DFT results

Within ωB97M-V//PBE0-D3(BJ), the gas-phase reaction NiHBr → Ni + HBr (remark: not checked against measurements; the saddle lies below the separated products; the program warned about an electronic state) is found to have a Δ‡H at 298 K (one step) of 178.1 kJ mol⁻¹, a GTS − G_reactants at 298 K and 1 bar, single step of 178 kJ mol⁻¹, a GTS − G_reactants at 500 K and 1 bar, single step of 178 kJ mol⁻¹ and a GTS − G_reactants at 700 K and 1 bar, single step of 179 kJ mol⁻¹.